Within r²SCAN, Ba7EuZr2Ti6O24 (R3m, No. 160) is found to have a G of 83 GPa and a Young's modulus of elasticity of 207 GPa.
Mo4AgB4Sb (I-42m) was studied in r²SCAN, where its G equals 84 GPa and its Young's modulus of elasticity equals 219 GPa.
Sn2Nb5O12 (P-1, No. 2) was studied in r²SCAN, where its G equals 33 GPa and its Young's modulus of elasticity equals 79 GPa.
Ti30W7N39 (P-31m, No. 162) was studied in r²SCAN, where its G equals 191 GPa and its Young's modulus of elasticity equals 470 GPa.
Within r²SCAN, La2Rh (Pnma) is found to have a G of 15 GPa and a Young's modulus of elasticity of 42 GPa.
CaLaSnSbO7 (Imma) was studied in r²SCAN, where its G equals 93 GPa and its Young's modulus of elasticity equals 235 GPa.
Within r²SCAN, Si2C (I-42d) is found to have a G of 96 GPa and a Young's modulus of elasticity of 234 GPa.
Within r2SCAN+rVV10, Cd31CmPTe23S8 (Cm, No. 8) is found to have a G of 13 GPa and a Young's modulus of elasticity of 36 GPa.
Fe2NiPt2Al (P2/m, No. 10) was studied in r²SCAN, where its G equals 92 GPa and its Young's modulus of elasticity equals 238 GPa.
ZrPdHg (Pnma) was studied in r²SCAN, where its G equals 42 GPa and its Young's modulus of elasticity equals 115 GPa.
Within r2SCAN+rVV10, Li2PaCl6 (P-31c, No. 163) is found to have a G of 13 GPa and a Young's modulus of elasticity of 32 GPa.
NiTi(PO4)2 (P2_1/m, No. 11) was studied in r2SCAN+U, where its G equals 53 GPa and its Young's modulus of elasticity equals 126 GPa.